DFT results

Q: What does r2SCAN + Boltzmann transport with a constant mean free path give for Ga3Pd2La (P6/mmm) (cell and coordinates from the r²SCAN meta-GGA) (remark: not checked against measurements)?
A: The three-axis average of the transverse orbital MR at a field-mean free path product of 100 T nm is 3.5 %, the three-axis average of the transverse orbital MR at a field-mean free path product of 1000 T nm is 62 %, the three-axis-averaged longitudinal orbital magnetoresistance at Bλ = 100 T·nm is 1.4 % and the three-axis-averaged longitudinal orbital magnetoresistance at Bλ = 1000 T·nm is 19 %.

Task: estimate the r2SCAN + spin-orbit coupling + Boltzmann transport with a constant mean free path result for SnNiY (Pnma) (DFT-r2SCAN optimised structure, b0 < a0 < c0) (remark: not checked against measurements).
Answer: three-axis average of the transverse orbital MR at a field-mean free path product of 100 T nm 3.1 %, three-axis average of the transverse orbital MR at a field-mean free path product of 1000 T nm 65 %, three-axis-averaged longitudinal orbital magnetoresistance at Bλ = 100 T·nm 1.3 % and three-axis-averaged longitudinal orbital magnetoresistance at Bλ = 1000 T·nm 21 %

Q: What does r2SCAN + Boltzmann transport with a constant mean free path give for delta-Al3Pd2 (cell and coordinates from the r²SCAN meta-GGA) (remark: not checked against measurements)?
A: The three-axis average of the transverse orbital MR at a field-mean free path product of 100 T nm is 0.87 %, the three-axis average of the transverse orbital MR at a field-mean free path product of 1000 T nm is 26 %, the three-axis-averaged longitudinal orbital magnetoresistance at Bλ = 100 T·nm is 0.36 % and the three-axis-averaged longitudinal orbital magnetoresistance at Bλ = 1000 T·nm is 7.2 %.

Task: estimate the r2SCAN + spin-orbit coupling + Boltzmann transport with a constant mean free path result for FeSi-type SnRh (cell and coordinates from the r²SCAN meta-GGA) (remark: not checked against measurements).
Answer: three-axis average of the transverse orbital MR at a field-mean free path product of 100 T nm 3.1 %, three-axis average of the transverse orbital MR at a field-mean free path product of 1000 T nm 110 %, three-axis-averaged longitudinal orbital magnetoresistance at Bλ = 100 T·nm 0.51 % and three-axis-averaged longitudinal orbital magnetoresistance at Bλ = 1000 T·nm 7.4 %

Task: estimate the LAK + Boltzmann transport with a constant mean free path result for Pt2PbO4 (P-1) (r2SCAN-optimized geometry with lattice parameters a < b < c) (remark: not checked against measurements).
Answer: three-axis average of the transverse orbital MR at a field-mean free path product of 100 T nm 1.8 %, three-axis average of the transverse orbital MR at a field-mean free path product of 1000 T nm 43 %, three-axis-averaged longitudinal orbital magnetoresistance at Bλ = 100 T·nm 0.79 % and three-axis-averaged longitudinal orbital magnetoresistance at Bλ = 1000 T·nm 19 %

Task: estimate the r2SCAN + spin-orbit coupling + Boltzmann transport with a constant mean free path result for In3Pd2 (P-3m1) (cell and coordinates from the r²SCAN meta-GGA) (remark: not checked against measurements).
Answer: three-axis average of the transverse orbital MR at a field-mean free path product of 100 T nm 1.0 %, three-axis average of the transverse orbital MR at a field-mean free path product of 1000 T nm 34 %, three-axis-averaged longitudinal orbital magnetoresistance at Bλ = 100 T·nm 0.47 % and three-axis-averaged longitudinal orbital magnetoresistance at Bλ = 1000 T·nm 11 %

Task: estimate the PBEsol + Boltzmann transport with a constant mean free path result for BaAu (Pnma) (r2SCAN structure, axes b < c < a) (remark: not checked against measurements).
Answer: three-axis average of the transverse orbital MR at a field-mean free path product of 100 T nm 2.4 %, three-axis average of the transverse orbital MR at a field-mean free path product of 1000 T nm 79 %, three-axis-averaged longitudinal orbital magnetoresistance at Bλ = 100 T·nm 1.4 % and three-axis-averaged longitudinal orbital magnetoresistance at Bλ = 1000 T·nm 29 %

Task: estimate the LAK + Boltzmann transport with a constant mean free path result for Zn4Pt4La3 (Immm) (r2SCAN-optimized geometry with lattice parameters a < b < c) (remark: not checked against measurements).
Answer: three-axis average of the transverse orbital MR at a field-mean free path product of 100 T nm 3.0 %, three-axis average of the transverse orbital MR at a field-mean free path product of 1000 T nm 62 %, three-axis-averaged longitudinal orbital magnetoresistance at Bλ = 100 T·nm 1.6 % and three-axis-averaged longitudinal orbital magnetoresistance at Bλ = 1000 T·nm 23 %

Q: What does r2SCAN + spin-orbit coupling + Boltzmann transport with a constant mean free path give for NiTaAs (Pnma) (DFT-r2SCAN optimised structure, b0 < a0 < c0) (remark: not checked against measurements)?
A: The three-axis average of the transverse orbital MR at a field-mean free path product of 100 T nm is 8.0 %, the three-axis average of the transverse orbital MR at a field-mean free path product of 1000 T nm is 230 %, the three-axis-averaged longitudinal orbital magnetoresistance at Bλ = 100 T·nm is 2.5 % and the three-axis-averaged longitudinal orbital magnetoresistance at Bλ = 1000 T·nm is 29 %.

Q: What does LAK + Boltzmann transport with a constant mean free path give for Al2Ti (Cmmm) (r2SCAN structure, axes a < c < b) (remark: not checked against measurements)?
A: The three-axis average of the transverse orbital MR at a field-mean free path product of 100 T nm is 2.5 %, the three-axis average of the transverse orbital MR at a field-mean free path product of 1000 T nm is 51 %, the three-axis-averaged longitudinal orbital magnetoresistance at Bλ = 100 T·nm is 1.1 % and the three-axis-averaged longitudinal orbital magnetoresistance at Bλ = 1000 T·nm is 17 %.

Task: estimate the r2SCAN + Boltzmann transport with a constant mean free path result for Mg17Ba2 (R-3m) (cell and coordinates from the r²SCAN meta-GGA) (remark: not checked against measurements).
Answer: three-axis average of the transverse orbital MR at a field-mean free path product of 100 T nm 11 %, three-axis average of the transverse orbital MR at a field-mean free path product of 1000 T nm 210 %, three-axis-averaged longitudinal orbital magnetoresistance at Bλ = 100 T·nm 6.0 % and three-axis-averaged longitudinal orbital magnetoresistance at Bλ = 1000 T·nm 65 %

Task: estimate the LAK + Boltzmann transport with a constant mean free path result for LaIr2As2 (P4/nmm) (r2SCAN structure) (remark: not checked against measurements).
Answer: three-axis average of the transverse orbital MR at a field-mean free path product of 100 T nm 1.6 %, three-axis average of the transverse orbital MR at a field-mean free path product of 1000 T nm 32 %, three-axis-averaged longitudinal orbital magnetoresistance at Bλ = 100 T·nm 0.42 % and three-axis-averaged longitudinal orbital magnetoresistance at Bλ = 1000 T·nm 9.0 %

Q: What does HSE06 + Boltzmann transport with a constant mean free path give for Ni2Ta3Si (Fd-3m) (cell and coordinates from the r²SCAN meta-GGA) (remark: not checked against measurements)?
A: The three-axis average of the transverse orbital MR at a field-mean free path product of 100 T nm is 5.8 %, the three-axis average of the transverse orbital MR at a field-mean free path product of 1000 T nm is 110 %, the three-axis-averaged longitudinal orbital magnetoresistance at Bλ = 100 T·nm is 3.8 % and the three-axis-averaged longitudinal orbital magnetoresistance at Bλ = 1000 T·nm is 44 %.

Q: What does r2SCAN + Boltzmann transport with a constant mean free path give for SrPdSi (P213) (r2SCAN structure) (remark: not checked against measurements)?
A: The three-axis average of the transverse orbital MR at a field-mean free path product of 100 T nm is 0.86 %, the three-axis average of the transverse orbital MR at a field-mean free path product of 1000 T nm is 43 %, the three-axis-averaged longitudinal orbital magnetoresistance at Bλ = 100 T·nm is 0.34 % and the three-axis-averaged longitudinal orbital magnetoresistance at Bλ = 1000 T·nm is 8.7 %.

Q: What does LAK + Boltzmann transport with a constant mean free path give for alpha-gold monoselenide (C2/m) (r2SCAN-relaxed structure, b < c < a) (remark: not checked against measurements; without dispersion, so weakly bound layers or chains may lie too far apart; its Fermi surface is small, so slight doping could change this greatly)?
A: The three-axis average of the transverse orbital MR at a field-mean free path product of 100 T nm is 1.9 %, the three-axis average of the transverse orbital MR at a field-mean free path product of 1000 T nm is 140 %, the three-axis-averaged longitudinal orbital magnetoresistance at Bλ = 100 T·nm is 0.25 % and the three-axis-averaged longitudinal orbital magnetoresistance at Bλ = 1000 T·nm is 3.5 %.

Q: What does LAK + Boltzmann transport with a constant mean free path give for Ru8La3B6 (Fmmm) (r2SCAN-optimized geometry with lattice parameters a < b < c) (remark: not checked against measurements)?
A: The three-axis average of the transverse orbital MR at a field-mean free path product of 100 T nm is 3.4 %, the three-axis average of the transverse orbital MR at a field-mean free path product of 1000 T nm is 68 %, the three-axis-averaged longitudinal orbital magnetoresistance at Bλ = 100 T·nm is 1.2 % and the three-axis-averaged longitudinal orbital magnetoresistance at Bλ = 1000 T·nm is 16 %.